When a neutral Ag-site vacancy (site 2 of 2) in CuAg<sub>2</sub>PTe<sub>4</sub> (I-4) (32-atom supercell, elemental reference states) is calculated with r2SCAN, the defect formation energy is 0.4 eV.

When a neutral Zn vacancy (site 2 of 3) in La2CuZn4Al3 (P-4m2) (30-atom cell, from the pure elements) is calculated with HSE06 (remark: doubtful: it includes the strain energy of another functional's geometry), the defect formation energy is 1.3 eV.

We ran rVV10 on a neutral Hf-site vacancy (site 3 of 4) in TiHf<sub>4</sub>S<sub>4</sub>Se<sub>6</sub> (P3m1) (45-atom supercell, elemental reference states) and found that its defect formation energy is 7.1 eV.

When a neutral Sb-site vacancy (site 1 of 7) in Al<sub>6</sub>InSb<sub>7</sub> (R3m) (42-atom supercell, elemental reference states) is calculated with LDA (remark: doubtful: it includes the strain energy of another functional's geometry), the defect formation energy is 3.9 eV.

When neutral Cd on the Te site (next to 4 Cd) in ordered Cd<sub>0.5</sub>Zn<sub>0.5</sub>Te (P-4m2) (32-atom supercell, elemental reference states) is calculated with r2SCAN+D3(BJ) (remark: doubtful), the defect formation energy is 3.3 eV.

When a neutral Ru-site vacancy (next to 3 Pt and 9 Ru) in PtRu<sub>5</sub> (P-62m) (Ru-rich limit, 36-atom supercell) is calculated with r2SCAN+SOC, the defect formation energy is 2.4 eV.

We ran r2SCAN+SOC on neutral Al on the In site in AlIn<sub>2</sub>Mg<sub>9</sub> (P4/mmm) (48-atom supercell, elemental reference states) (remark: doubtful: it includes the strain energy of another functional's geometry) and found that its defect formation energy is 0.5 eV.

When a neutral Na-site vacancy in ZnNaP (P6<sub>3</sub>/mmc) (24-atom supercell, elemental reference states) is calculated with PBEsol (remark: doubtful), the defect formation energy is 1.9 eV.

We ran HSE06 on neutral Ir on the Al site in Al<sub>3</sub>NiCoIrZr<sub>3</sub> (P3) (27-atom supercell, elemental reference states) (remark: doubtful: it includes the strain energy of another functional's geometry) and found that its defect formation energy is 0.6 eV.

We ran r2SCAN on neutral Ti on the Cr site in CrTi<sub>3</sub>ZrC<sub>5</sub> (R3m) (40-atom supercell, elemental reference states) and found that its defect formation energy is -3.4 eV.

When neutral Ir on the In site in In<sub>4</sub>Ir<sub>4</sub>Ba<sub>3</sub> (I-42m) (33-atom supercell, elemental reference states) is calculated with PBEsol, the defect formation energy is 1.0 eV.

We ran PET-OMAD-S (machine-learned potential) on a neutral B-site vacancy in PdPt<sub>3</sub>CaB (P6/mmm) (36-atom supercell, elemental reference states) and found that its defect formation energy is 1.4 eV.

We ran HSE06 on neutral Ni on the In site (9-fold site) in In<sub>5</sub>NiLa<sub>3</sub> (P31m) (27-atom supercell, elemental reference states) (remark: doubtful: it includes the strain energy of another functional's geometry) and found that its defect formation energy is 0.9 eV.

When a neutral Cd-site vacancy in Zn<sub>3</sub>CdSe<sub>2</sub>Te<sub>2</sub> (Pmm2) (32-atom supercell, elemental reference states) is calculated with PBEsol, the defect formation energy is 2.2 eV.

When a neutral Ag-site vacancy (site 5 of 7) in BiAg<sub>14</sub>Au (Amm2) (32-atom supercell, elemental reference states) is calculated with HSE06 (remark: doubtful: it includes the strain energy of another functional's geometry), the defect formation energy is 0.9 eV.

We ran PET-OMAD-S (machine-learned potential) on a neutral Sr vacancy (next to 12 Al, 3 Ca and 1 Sr) in Sr3CaAl8 (Cm) (36-atom cell, from the pure elements) and found that its defect formation energy is 2.0 eV.